Computed values

According to r²SCAN+rVV10, the (001) surface of MgIn2S4 (P4122) has a surface energy γ of 0.74 J/m².

According to r2SCAN, Al1 Cu1 Tm1(112̄1) (P6̄2m) has a surface energy γ of 1.46 J/m².

At the PBEsol level, Ba1 Rh2 Sn2(116) (I4/mmm) shows a surface energy γ of 1.01 J/m².

At the r2SCAN level, Cu1 Ni3 O6(120) (Cmmm) (remark: perhaps lowered by a distortion) shows a surface energy γ of 1.54 J/m².

At the r²SCAN+rVV10 level, the (11-20) surface of ScInTe3 (R3m) shows a surface energy γ of 0.59 J/m².

According to r2SCAN, Ga1 In1 Mg1 O4(101̄4) (R3m) has a surface energy γ of 1.49 J/m².

According to r2SCAN, spinel Lu₂MgSe₄(311) has a surface energy γ of 0.72 J/m².

According to r2SCAN, Bi1 Cs1 O2(010) (C2/c) has a surface energy γ of 0.14 J/m².

According to r2SCAN, Pt7 Rh16 Ru1(101̄) (Cm) has a surface energy γ of 2.57 J/m².

At the r2SCAN level, the (10-10) surface of Mg18Zn18TeSe17S18 (P3m1) shows a surface energy γ of 0.50 J/m².

At the r2SCAN level, the (10-12) surface of CaGa2 (P63/mmc) shows a surface energy γ of 0.94 J/m².

At the r2SCAN level, Ba3 Ca2 O12 Sr1 W2(112̄) (P1) shows a surface energy γ of 1.14 J/m².

According to r²SCAN+rVV10, Cs1 I4 Sb1(001) (C2/c) has a surface energy γ of 0.21 J/m².

According to RPBE, the (118) surface of CePt2In6Sn (I4/mmm) has a surface energy γ of 0.65 J/m².

At the r2SCAN level, the (001) surface of Gd12Al20O47S (P1) shows a surface energy γ of 1.64 J/m².

According to r2SCAN, the (0001) surface of Ca2Al3Si (P6/mmm) has a surface energy γ of 0.97 J/m².

At the r²SCAN+rVV10 level, P1 S2 Zr2(0001) (R3̄m) shows a surface energy γ of 0.17 J/m².

According to r2SCAN, As1 Fe1 Ta1(013) (Pnma) has a surface energy γ of 1.48 J/m².

At the r²SCAN+rVV10 level, the (110) surface of Bi2TeS5 (Cmcm) shows a surface energy γ of 0.19 J/m².

According to r2SCAN, Ca7 O38 Sr1 Ta12(112̄0) (R3) has a surface energy γ of 1.01 J/m².

At the r²SCAN+rVV10 level, Ag1 Cl6 Er1 Rb2(110) (Fm3̄m) shows a surface energy γ of 0.30 J/m².

At the r²SCAN+rVV10 level, the (100) surface of Ag8MnSn3Te4S8 (Fmm2) shows a surface energy γ of 0.45 J/m².

According to r2SCAN, C1 Hf6 O2(101̄0) (P3̄1m) has a surface energy γ of 1.79 J/m².

According to r2SCAN, the (100) surface of Hf5MnZn4 (P4/mmm) (no spin) has a surface energy γ of 2.31 J/m².